Crystal	Space group	Theory	Remark	Enthalpy of formation [eV per atom]	lab value
C$_8$H$_{18}$As$_2$O$_4$	No. 12	LDA	doubtful: it includes the strain energy of another functional's geometry	-0.41	-
Co$_5$Ru$_4$	No. 139	MS-B86bl	doubtful: it includes the strain energy of another functional's geometry	0.18	-
Ti4GaSn	P-6m2	vdW-DF3-opt1	-	-0.38	-
Ta$_5$Al$_2$C$_3$	No. 166	PET-OMAD-S (machine-learned potential)	-	-0.61	-
B$_6$Sb	No. 166	PET-OMAD-S (machine-learned potential)	-	0.01	-
Ta3P4	Immm	PBEsol	-	-0.75	-
MoSe2	C2/m	rVV10	-	-0.50	MoSe2 (P63/mmc): formation enthalpy = -234.4 kJ/mol (298 K, fluorine combustion calorimetry)
Nb4VB6	Cmmm	rev-vdW-DF2	doubtful: it includes the strain energy of another functional's geometry	-0.74	-